Simulation summary

r2SCAN predicts that BaSrPtGe (R3m) has an electron-phonon resistivity at 300 K of 70 uOhm cm.
r2SCAN gives CaNiGa6 (P4/mmm) (at the lattice parameters of CaAuGa6) an electron-phonon resistivity at 300 K of 21 uOhm cm.
r2SCAN predicts that CsCl-type TiRe has an electron-phonon resistivity at 300 K of 7 uOhm cm.
PBEsol predicts that RuAl4 (P-6m2) has an electron-phonon resistivity at 300 K of 8 uOhm cm.
PBEsol predicts that ScHfP2 (I41/amd) has an electron-phonon resistivity at 300 K of 18 uOhm cm.
PBEsol gives CuRh2Al4 (Cmmm) an electron-phonon resistivity at 300 K of 33 uOhm cm.
r2SCAN gives LuPt (Cmcm) an electron-phonon resistivity at 300 K of 16 uOhm cm.
r2SCAN predicts that BaYPd2P2 (P-3m1) has an electron-phonon resistivity at 300 K of 21 uOhm cm.
r2SCAN predicts that TaWO4 (P-42_1m) has an electron-phonon resistivity at 300 K of 53 uOhm cm.
r2SCAN gives CaCdCu4 (F-43m) an electron-phonon resistivity at 300 K of 13 uOhm cm.
r2SCAN predicts that CaLaRu2Sn2 (P4mm) has an electron-phonon resistivity at 300 K of 69 uOhm cm.
r2SCAN gives Ta2WNb3 (Amm2) an electron-phonon resistivity at 300 K of 17 uOhm cm.
PBEsol predicts that PtAu3 (P4/mmm) has an electron-phonon resistivity at 300 K of 4 uOhm cm.
PBEsol predicts that Ti3TaN (Pm-3m) has an electron-phonon resistivity at 300 K of 17 uOhm cm.
PBEsol gives Ni2CuAl4 (I4/mmm) an electron-phonon resistivity at 300 K of 8 uOhm cm.
r2SCAN predicts that VTiCN (P4/nmm) has an electron-phonon resistivity at 300 K of 58 uOhm cm.
PBEsol gives MgZrAg (P63/mmc) an electron-phonon resistivity at 300 K of 38 uOhm cm.
r2SCAN gives Ag4CuSi (P4/mmm) an electron-phonon resistivity at 300 K of 11 uOhm cm.
PBEsol predicts that BaCaMg (Imma) has an electron-phonon resistivity at 300 K of 69 uOhm cm.
r2SCAN predicts that Zn7Rh2 (P-31m) has an electron-phonon resistivity at 300 K of 24 uOhm cm.
PBEsol gives Ag2CuGeS4 (I-4) (on the lattice of Ag2CuSiS4) an electron-phonon resistivity at 300 K of 80 uOhm cm.
PBEsol predicts that WRuNi2 (I4/mmm) has an electron-phonon resistivity at 300 K of 35 uOhm cm.
PBEsol predicts that Cu2Ag (Fd-3m) (at the lattice parameters of Cu2In) has an electron-phonon resistivity at 300 K of 7 uOhm cm.
PBEsol predicts that TiNb6Ga (Amm2) has an electron-phonon resistivity at 300 K of 52 uOhm cm.